{"compound": "BaCdO2", "space_group": "P4/mmm", "method": "PBE+D3(BJ)", "bulk modulus B [GPa]": 84}
{"compound": "ordered Cs0.25K0.75F", "space_group": "Pm-3m", "method": "PET-MAD-S 1.6 (machine-learned potential)", "bulk modulus B [GPa]": 33}
{"compound": "CoGeNiSi", "space_group": "P2_1", "method": "SevenNet-l3i5 (machine-learned potential)", "bulk modulus B [GPa]": 193}
{"compound": "In3Na2Sn3", "space_group": "Pmmm", "method": "PET-OMat-S (machine-learned potential)", "bulk modulus B [GPa]": 32}
{"compound": "Al4SbAs3", "space_group": "P-43m", "method": "PET-OMat-S (machine-learned potential)", "bulk modulus B [GPa]": 62}
{"compound": "MoS2Se2W", "space_group": "Pm", "method": "PET-OMAD-S+D3(BJ) (machine-learned potential)", "bulk modulus B [GPa]": 76}
{"compound": "Pt4Ni3", "space_group": "Cm", "method": "EAM (force field)", "bulk modulus B [GPa]": 218}
{"compound": "Cl6Cs5Rb", "space_group": "P-3m1", "method": "DFT (PBEsol)", "bulk modulus B [GPa]": 15}
{"compound": "Li3AlGa2O6", "space_group": "C2/m", "method": "DFT (PBEsol)", "bulk modulus B [GPa]": 183}
{"compound": "As7Fe3NiSb", "space_group": "Pm", "method": "PET-OMat-S (machine-learned potential)", "bulk modulus B [GPa]": 121}
{"compound": "As5GaIn5P", "space_group": "Cm", "method": "SevenNet-l3i5 (machine-learned potential)", "bulk modulus B [GPa]": 51}
{"compound": "ordered Ge2.5Si1.5C", "space_group": "R3m", "method": "MACE-MPA-0 (machine-learned potential)", "bulk modulus B [GPa]": 78}